- oxidation of the Ge-H bond in the SiGe cluster model Ge(SiH3)F2-H by aqueous peracetic acid, 3 further explicit waters, etchant at 1 mol/L, multistep oxidation: r2SCAN-D4/SMD//B3LYP-D4 (remark: this method missed its lab check; the change with temperature is unreliable; ωB97M-V's barriers for Ge and SiGe are far above those from measured etch rates) log10 of the Eyring rate constant per bond (s⁻¹) at 80 °C and 1 M etchant -0.4
- an isolated pair of neutral Ir and Pb atoms, lowest electronic state found, relative to the separate atoms: scalar-relativistic r2SCAN (remark: not checked against measurements) potential energy of interaction with the atoms 0.45 Å apart 8218.6 eV, potential energy of interaction with the atoms 0.5 Å apart 5708.2 eV, potential energy of interaction with the atoms 0.6 Å apart 2983.2 eV, potential energy of interaction with the atoms 0.7 Å apart 1677.1 eV, potential energy of interaction with the atoms 0.8 Å apart 984.1 eV, potential energy of interaction with the atoms 0.9 Å apart 597.9 eV
- amorphous In-Ga-Zn-O (In:Ga:Zn = 1:2:1), O atom (bonded to 2 In, 1 Ga and 1 Zn; to 2 In and 1 Ga without the defect; 3.14 Å from the defect) at interstitial H (charge -1; as H on metal; nearest metals Zn at 1.6 Å, Ga at 1.8 Å, In at 3.1 Å, Ga at 3.2 Å and Ga at 3.2 Å): LAK on r2SCAN geometries (remark: such values missed their lab check; a learned potential made the glass; usually not the lowest form at this charge; the sign means little, as η is near 1) C_Q (e²qQ/h) of ¹⁷O -3.21 MHz
- amorphous In-Ga-Zn oxide (In:Ga:Zn = 1:3:2), O atom (bonded to 2 Ga and 1 Zn; 3.15 Å from the defect) at an O vacancy holding one H (charge +1; as H on metal; the missing O was bonded to 3 Ga; nearest metals Ga at 1.7 Å, Ga at 2.0 Å, Ga at 2.2 Å, Ga at 3.5 Å and Ga at 3.5 Å): DFT-r2SCAN (remark: such values missed their lab check; a learned potential made the glass) C_Q (e²qQ/h) of ¹⁷O 5.53 MHz, η (EFG) 0.30
- gas-phase electron-impact dissociative ionization MnO(OH) + e⁻ → O⁺ + Mn(OH) + 2e⁻: PBE0-D3(BJ)//ωB97X-D3(BJ) (remark: not checked against measurements) thermochemical threshold at 0 K 17.91 eV
- the gas-phase dissociation IrOI⁻ → IrO + I⁻: ωB97M-V//ωB97X-D3(BJ) (remark: not checked against measurements; a ground state's spin is unsure) 0 K dissociation energy 2.48 eV
- α-cristobalite SiO2(101) slab with single (Q3) silanols at a coverage of 4.9 nm⁻², O atom (in C6H20Hf2N3O3; bonded to H and 2 Hf) of the adsorbed product of the step Hf-O-H* + Hf(NMe2)4 → Hf-O-Hf(NMe2)3* + HNMe2 (earlier: HfCl4 binds at O-H and loses Cl as HCl, then H2O replaces the grafted group's Cl with OH, releasing HCl (three times)), coverage 0.61 per nm²: HSE06 ΔSCF on r2SCAN+rVV10 geometries (remark: not checked against measurements; the product may have lower forms) O 1s binding energy shift relative to O bonded to 2 H in gas-phase H2O -2.14 eV
- Si2N2O (#36), V_{O} defect, charge 0, atom: Si with 3 N at 1.75 to 1.76 Å, 1.4 Å from the defect: DFT-r2SCAN (remark: the vacancy's electrons may be shared out unevenly) net Bader charge on Si in the ground state 2.30 e, Si Bader charge variation ΔQ with respect to the perfect lattice -0.83 e
- Cl* on clean Ni(111), coverage 1.20 per nm²: r2SCAN+rVV10 net charge of the adsorbed species by Bader partitioning -0.52 e, ΔWF on adsorption 0.00 eV, absolute Hirshfeld spin moment of the adsorbate 0.07 μ_B
- hexagonal BN, Co_{B} defect: DD-RSH-CAM (remark: a charge may not be stable; this method missed its lab check) lowest thermodynamically stable charge state -2 e
- bare Pt(111), reaction Hf(NMe2)4 → Hf(NMe2)3* + NMe2* (Hf(NMe2)4 = tetrakis(dimethylamido)hafnium) at a full inhibitor layer of 3-hexyne (bound by hexyne → C6H9* + ½ H2; 3.0 per nm²), 1.67 nm² cell: rev-vdW-DF2//r2SCAN+rVV10 (remark: not checked against measurements; from a constrained structure, not a true saddle) transition-state energy relative to the separated reactants 3.98 eV, surface reaction barrier starting from the adsorbed state 4.63 eV, transition-state destabilization by the inhibitor (positive if raised), inhibited minus uninhibited surface at their respective best sites 6.54 eV
- ZnCl2 + SiH2Cl2 → Zn(SiHCl2)Cl + HCl (silylation, gas phase): ωB97X-D3(BJ) ΔS_rxn at 298 K and 1 bar 5.5 J/(mol K), zero-point energy correction to the reaction enthalpy -5.5 kJ mol⁻¹
- perovskite (BaTiO3)_8 containing 4 substitutional Sn at Ti positions, one quasi-random cell, stress-free, space group Cc, pseudocubic axes a ≤ b ≤ c: PBEsol on r2SCAN+rVV10 geometries (remark: not checked against measurements) average a-axis dynamical effective charge of tin 4.77 e, ⟨Z*bb⟩ of Sn 4.80 e, average c-axis Born charge of tin 4.80 e, average a-axis dynamical effective charge of oxygen -2.70 e, ⟨Z*bb⟩ of O -2.68 e, average c-axis Born charge of oxygen -2.68 e
- O dangling bond (backed by one Si) near the interface of SiO2 on Si0.75Ge0.25(001) strained to Si, 5.4 Å into the amorphous SiO2 from interface 1, Fermi level at the VBM of Si0.75Ge0.25, against H2 molecules: DFT-HSE06 (remark: one site in one model; a charge may be bound only by the small cell; has a partly filled orbital; not checked against measurements) E_form(q = 0) with respect to the H-passivated site 3.17 eV
- isolated neutral Ne–Si diatomic system, lowest electronic state found, relative to the separate atoms: scalar-relativistic CCSD(T) (remark: not checked against measurements) potential energy of interaction with the atoms 0.35 Å apart 942.4 eV, potential energy of interaction with the atoms 0.4 Å apart 674.0 eV, potential energy of interaction with the atoms 0.45 Å apart 500.7 eV, potential energy of interaction with the atoms 0.5 Å apart 385.7 eV, potential energy of interaction with the atoms 0.6 Å apart 249.9 eV, potential energy of interaction with the atoms 0.7 Å apart 149.1 eV
- borophosphosilicate glass with three B and two P to 14 Si (modelled as Si28B6P4O75), reaction B-O + HF → B-F + H-O of one molecule with one B-O bond, at one 1.36 Å bond picked for a low transition state, with the attacked B bonded to 3 O, and the leaving O to 1 B and 1 Si at an angle of 139° to the bond: PBE0-D3(BJ) on r2SCAN+rVV10 geometries (remark: not checked against measurements; the glass is a bond-switching model) energy of the unreacted molecule adjacent to the bond vs. the isolated molecule and guest-free glass -0.34 eV
- fcc-Rh(111)/rs-TiN(111)/fcc-Rh(111) with an N-terminated, 11-atomic-layer TiN film, listed from the bottom up, matched at 9:7:9 surface cells, strained by up to 1.2%, each crystal's close-packed rows turned from the last one's by 19° then 19°, the two leads twinned: PBEsol + Landauer transport (remark: the same calculation in r2SCAN missed its lab check on sharp joins of pure metals; an idealized interface) AR 2.10 fΩ m², mean probability of electron backscattering at the interface 82.1 %, Landauer conductance per unit cross-sectional area 0.3905 ×10¹⁵ S/m²
- Si at the coincidence interface of Rh(111) with β-Si3N4(0001), one solute atom per 1.56 nm², matched at 25:3 surface cells, rotated by 30°, Si3N4 strained by 2% and 2%: DFT-PBEsol (remark: the same calculation in r2SCAN missed its lab check; an idealized interface, with no sites tried inside the Si3N4) Rice-Wang strengthening energy per solute atom (positive = strengthening, negative = embrittling), solute remaining on the Rh surface 0.24 eV
- sapphire (Al2O3), La_{Al} defect, charge +1, spin 1/2, about C1 symmetry, nucleus: Al with 6 O at 1.78 to 2.22 Å, 2.22 Å from the atom with the most spin: PBEsol on HSE06 geometries (remark: the isotropic part lacks core polarization) a_iso(²⁷Al) -12.2 MHz, axial hyperfine coupling constant b of ²⁷Al with A∥ = a + 2b 0.01 MHz
- rutile SnO2 (201)[010] symmetric tilt grain boundary: DFT-r2SCAN (remark: not checked against measurements) bulk work of separation W_sep for the same planes as the GB 3.56 J/m^2
- intermediate in the aqueous cleavage of the Si-O bond of Si(OH)3-OAs(OH)2 (a cluster model of arsenic-doped oxide) by OH⁻, 3 further explicit waters, etchant at 1 mol/L, associative path; at this point: adduct: ωB97M-V/SMD//B3LYP-D4 bond order (Wiberg) of the Si–O linkage to the departing fragment 0.53, IAO charge on the central Si atom 1.84 e, IAO charge on the leaving O -0.97 e
- SiClI3* → SiClI2* + I* on the Si-terminated (10-11) surface of hexagonal MoSi2: r2SCAN+rVV10//rev-vdW-DF2 (remark: not checked against measurements; the surface itself rearranges) energy of reaction with all species adsorbed separately -1.63 eV
- reaction MoCp(CO)2* → MoCp(CO)* + CO* on Mo(111): RPBE//rev-vdW-DF2 (remark: this method puts whole depositions too far uphill) energy of reaction with all species adsorbed separately -0.38 eV
- the gas-phase silylation Ga(C2H5)3 + Si2H6 → Ga(C2H5)2(SiH3) + SiH3CH2CH3: ωB97M-V//ωB97X-D3(BJ) κ_Eckart (highest TS, 100 °C) 1, κ_Eckart (highest TS, 200 °C) 1, κ_Eckart (highest TS, 300 °C) 1, κ_Eckart (highest TS, 400 °C) 1
- isolated slab with 6 metal-atom layers built from bulk P21/c HfO2 in the (100) orientation, with 1 H2O taken up on each face per 27 Å² cell: r2SCAN+rVV10 (remark: not checked against measurements) out-of-plane distance between metal-ion layers 1 and 2, numbered from each free surface and averaged over the two 2.242 angstrom, out-of-plane distance between metal-ion layers 2 and 3, numbered from each free surface and averaged over the two 2.782 angstrom, out-of-plane distance between metal-ion layers 3 and 4, numbered from each free surface and averaged over the two 2.235 angstrom
- ligand-exchange equilibrium [Ge(OH)5]⁻ + C2H5NO2 ⇌ [Ge(C2H4NO2)(OH)4]⁻ + H2O in water, ligand, in any protonation state: glycinate: ωB97M-V/SMD//B3LYP-D4 with no outer waters (remark: not checked against measurements, and ωB97M-V/SMD's mean absolute error on binding constants is 8.1 log units) decadic logarithm of Keq at 25 °C 4.2, ΔG° of reaction at 25 °C -24.0 kJ mol⁻¹
- adsorbed CCHCH2CCCH2CH2CO on Ru(0001): r2SCAN+rVV10//rev-vdW-DF2 (remark: the same calculation in rev-vdW-DF2 missed its lab check) formation energy relative to CH4(g), H2O(g) and H2(g) 7.32 eV
- InGaZnO4 (amorphous, quench rate = 270 K/ps), In atom (bonded to 6 O; 3.54 Å from the defect) at interstitial H (charge -1; as a hydroxyl; nearest metals Zn at 2.6 Å, In at 2.7 Å, In at 2.7 Å, In at 2.7 Å and In at 2.9 Å): HSE06 on r2SCAN geometries (remark: such values missed their lab check, which had only other elements; a learned potential made the glass; it may ionize in a larger cell; metals trap two of the electrons, and in HSE06 such forms are almost never as stable as charge +1) ¹¹⁵In NMR quadrupolar coupling parameter C_Q -102 MHz
- reaction CH3CF3(g) + e⁻ → CF3(g) + CH3⁻(g), parent molecule: 1,1,1-trifluoroethane: r2SCAN-D4//ωB97X-D3(BJ) (remark: not checked against measurements) thermochemical threshold at 0 K 4.14 eV
- interstitial O at the coincidence interface of C54 TiSi2(001) with Ta-terminated WC-type TaN(0001), most stable interstitial site, one solute atom per 1.38 nm², matched at 7:19 surface cells, rotated by 4.2°, TaN strained by -1.2% and -1.8%, with a the shortest axis and c the longest: DFT-r2SCAN (remark: not checked against measurements; an idealized interface, with no sites tried inside the TaN; the host has moments that may be an artifact) interstitial segregation energy with respect to bulk TiSi2 (negative if segregation is exothermic) -2.44 eV
- (2×1)-reconstructed Si(100) surface with each dimer atom capped by one H, O atom (in C3H9HfO3; bonded to C and Hf; one of 3 alike) of the adsorbed product of the step Si-H* + Hf(OMe)4 → Si-Hf(OMe)3* + MeOH, coverage 0.85 per nm²: PBEsol ΔSCF on r2SCAN+rVV10 geometries (remark: not checked against measurements; the product may have lower forms) O 1s core-electron binding energy shift (ΔCEBE) relative to O bonded to both C and Hf in gas-phase tetramethoxyhafnium -0.21 eV
- one iron atom on a free-standing, defect-free hexagonal BN monolayer: r2SCAN+rVV10 (remark: not checked against measurements; assumes that the spin changes freely) penetration barrier through the sheet from the landing site 5.28 eV